We ran r2SCAN + T-matrix and Boltzmann transport on Er on C's site in 4H-SiC (4H polytype, quasi-cubic (k) C site, charge +3, Er relaxed off the site, like an interstitial beside a vacancy, no free-carrier scattering, 1e20 defects/cm³, averaged over directions) (remark: this method missed its lab check on dopants that give free carriers; the defect's scattering is probably a little low) and found that its phononic thermal conductivity k<sub>ph</sub> at 200 K is 133 W m-1 K-1, its phononic thermal conductivity k<sub>ph</sub> at 400 K is 75.6 W m-1 K-1 and its phononic thermal conductivity k<sub>ph</sub> at 600 K is 58.1 W m-1 K-1.

When zinc-site gold (Au<sub>Zn</sub>) in indium gallium zinc oxide (No. 160) (modeled as ordered, 1 x 10^20 defects per cm^3 of charge +1, ignoring phonon scattering by free carriers, mean over all directions) is calculated with r2SCAN + T-matrix and Boltzmann transport (remark: this method missed its lab check on dopants that give free carriers; the defect's scattering is probably a little low; the real, disordered material conducts heat much less well), the phononic thermal conductivity k<sub>ph</sub> at 200 K is 26.9 W m-1 K-1, the phononic thermal conductivity k<sub>ph</sub> at 400 K is 13.0 W m-1 K-1 and the phononic thermal conductivity k<sub>ph</sub> at 600 K is 8.87 W m-1 K-1.

We ran r2SCAN + T-matrix and Boltzmann transport on a substitutional sodium dopant (Na<sub>C</sub>) in diamond (carbon) (defect density 1e20 cm-3, +1 charge state, 2 unpaired spins, electron-phonon scattering not included) (remark: this method missed its lab check on dopants that give free carriers; leaves out scattering by the defect's spin or reorientation; rough, as its spin state depends on the k-points) and found that its phononic thermal conductivity k<sub>ph</sub> at 200 K is 898 W m-1 K-1, its phononic thermal conductivity k<sub>ph</sub> at 400 K is 480 W m-1 K-1 and its phononic thermal conductivity k<sub>ph</sub> at 600 K is 406 W m-1 K-1.

We ran PBEsol (partly with r2SCAN force constants) + T-matrix and Boltzmann transport on interstitial B in diamond-cubic Ge (Fd-3m) (charge +1, no free-carrier scattering, 1e20 defects/cm³) (remark: the same calculation in r2SCAN missed its lab check on dopants that give free carriers; from a small supercell, whose images affect the defect strongly; the host's gap nearly or wholly closes in this functional; the force constants are rough) and found that its phononic thermal conductivity k<sub>ph</sub> at 200 K is 53.1 W m-1 K-1, its phononic thermal conductivity k<sub>ph</sub> at 400 K is 26.9 W m-1 K-1 and its phononic thermal conductivity k<sub>ph</sub> at 600 K is 17.9 W m-1 K-1.

We ran HSE06 (partly with r2SCAN force constants) + T-matrix and Boltzmann transport on aluminum-site tungsten (W<sub>Al</sub>) in wurtzite aluminum nitride (No. 186) (orientation-averaged, defect charge +1, spin moment 2 μ<sub>B</sub>, concentration 1·10²⁰ cm⁻³, neglecting scattering by free electrons and holes) (remark: the same calculation in r2SCAN missed its lab check on dopants that give free carriers; the defect's scattering is probably a little low; leaves out scattering by the defect's spin or reorientation) and found that its phononic thermal conductivity k<sub>ph</sub> at 200 K is 131 W m-1 K-1, its phononic thermal conductivity k<sub>ph</sub> at 400 K is 89.2 W m-1 K-1 and its phononic thermal conductivity k<sub>ph</sub> at 600 K is 66.8 W m-1 K-1.

We ran HSE06 (partly with r2SCAN force constants) + T-matrix and Boltzmann transport on Ta on Ga's site in beta-Ga2O3 (C2/m) (octahedral Ga site, charge +2, no free-carrier scattering, 1e20 defects/cm³, averaged over directions) (remark: the same calculation in r2SCAN missed its lab check on dopants that give free carriers; the defect's scattering is probably a little low) and found that its phononic thermal conductivity k<sub>ph</sub> at 200 K is 18.2 W m-1 K-1, its phononic thermal conductivity k<sub>ph</sub> at 400 K is 9.45 W m-1 K-1 and its phononic thermal conductivity k<sub>ph</sub> at 600 K is 6.57 W m-1 K-1.

When interstitial H in zinc-blende AlAs (F-43m) (charge +1, no free-carrier scattering, 1e20 defects/cm³) is calculated with HSE06 (partly with r2SCAN force constants) + T-matrix and Boltzmann transport (remark: the same calculation in r2SCAN missed its lab check on dopants that give free carriers; the defect's scattering is probably a little low; rough, as an atom is too loosely held to be harmonic), the phononic thermal conductivity k<sub>ph</sub> at 200 K is 44.3 W m-1 K-1, the phononic thermal conductivity k<sub>ph</sub> at 400 K is 27.6 W m-1 K-1 and the phononic thermal conductivity k<sub>ph</sub> at 600 K is 20.3 W m-1 K-1.

When Gd on In's site in zinc-blende InP (F-43m) (neutral, 1e20 defects/cm³) is calculated with HSE06 (partly with r2SCAN force constants) + T-matrix and Boltzmann transport (remark: the same calculation in r2SCAN missed its lab check), the phononic thermal conductivity k<sub>ph</sub> at 200 K is 37.4 W m-1 K-1, the phononic thermal conductivity k<sub>ph</sub> at 400 K is 20.9 W m-1 K-1 and the phononic thermal conductivity k<sub>ph</sub> at 600 K is 14.4 W m-1 K-1.